Calculated properties

ωB97X-D3(BJ) gives gaseous ZrH2F2⁺ (doublet, rearranged, cation of: difluorodihydridozirconium) a Hirshfeld spin population per F atom of 0.01.